formula, space group, system, method, remark, magnetic moment per atom [μB per atom]
C2Cr3Ga, "P63/mmc, No. 194", -, HSE, -, 1.24
Ni2Pt7, "P-31m, No. 162", ferromagnetic, r²SCAN, -, 0.46
AlMnPdPt, "F-43m, No. 216", at a pressure of 4 GPa, GGA-PBEsol, -, 1.01
LaNd2OSn, "P4/mmm, No. 123", -, HISS, "doubtful: the cells may be in different spin or electronic states, so their differences needn't come from the stated change", 1.37